La4Ga3Sn (space group #25), Cd substitutional on Ga (site 1 of 3), 1-in-12 replacement
functional: optPBE-vdW
remark: doubtful: it includes the strain energy of another functional's geometry
substitutional energy: 0.86 eV

Mn6Co6WGe5 (space group #189), middle one of the dopant pairs
functional: HISS
remark: doubtful: the cell, or its vacuum, may be too small for this result
total spin magnetic moment of the cell: 50.91 μ_B

MnAlF5 (space group #63)
functional: r2SCAN+rVV10
max. atomic spin moment m_s: 4.365 μ_B
measured: MnAlF5 (phase not stated): ordered moment = 4.05 μB (for Mn, 1.2 K)

(100) V5Mo surface (space group #12), 11.0 Å thick film
functional: r2SCAN+rVV10
work function φ: 3.99 eV

HfTi2Rh4In (space group #12)
functional: DFT (PBEsol)
remark: doubtful: the cell and its end members may not have kept one structure
enthalpy of mixing ΔH_mix from the R-3m end members Hf3Rh4In and Ti3Rh4In: 15.3 meV atom⁻¹

(11-20) VNiGa surface (space group #194), 4.1 Å thick film
functional: DFT (PBEsol)
γ_surf: 1.86 J m-2

NbRh (space group P4/mmm), V substituting for Nb, 1 in 16
functional: N12
electronic density of states near the Fermi level (within about 0.4 eV): 0.892 states/eV per atom

BaLaAgS3 (space group #12), neutral La-on-Ag antisite defect, cell size N_atoms = 36
functional: HSE06 hybrid DFT
remark: doubtful: the moment doesn't fit the electron count, so bands are partly filled on this k-mesh
calculated width of the largest electronic gap close to E_F: 2.084 eV
calculated electronic gap between occupied and empty levels: 0.000 eV
total spin magnetic moment of the cell: 1 μ_B
max. atomic spin moment m_s: 0.182 μ_B

LaPdGa2Si (space group #44)
functional: DFT (PBEsol)
enthalpy of formation: -0.78 eV per atom

(110) Ni2AgCu5 surface (space group #25), 4.2 Å thick film
functional: r2SCAN meta-GGA
γ_surf: 1.55 J m-2

Mg6Ir2Rh, (0001) thin film, film thickness ~8 Å, plane indexed on the ordered lattice, Ag replacing the outermost Mg atoms
functional: DFT-LDA
calculated bandgap energy: 0.00 eV

ordered Nb2BSn0.5Ge0.5 (space group #187), neutral Ge monovacancy, cell size N_atoms = 32
functional: HSE06 hybrid DFT
electronic density of states near the Fermi level (within about 0.4 eV): 0.409 states/eV per atom

Ca3AuIn3Ge2 (space group P31m), neutral B interstitial, 27-atom cell, from the pure elements
functional: DFT (PBEsol)
defect formation enthalpy ΔH_f: 2.95 eV

(11-20) RbLiRuF6 surface (space group #149), 5.3 Å thick film
functional: HSEsol
remark: doubtful: the run may have ended in a false, metastable or unconverged electronic or spin state
E_vac − E_CBM: 4.99 eV

ordered Cs0.5Rb0.5CdP (space group #164), neutral Rb monovacancy, supercell size: 24 atoms, reference: pure elements
functional: r2SCAN+D4
remark: doubtful
defect formation enthalpy ΔH_f: 2.22 eV

(10-10) Sc3NiAl3Si2 surface (space group #189), 11.3 Å thick film
functional: r2SCAN meta-GGA
mean nearest-neighbour (NN) spacing: 2.577 Å
film thickness (nucleus to nucleus): 10.13 Å
shortest interatomic distance: 2.481 Å